First-principles data

r2SCAN+SOC gives C₁₀H₁₂CdN₂O₈S₂ (P2₁/c) a valence-band spin splitting of 0.00 meV, a valence-band spin-splitting coefficient α of 0.00 eV Å, a conduction-band spin splitting of 0.00 meV and a linear spin-splitting coefficient of the conduction band of 0.00 eV Å.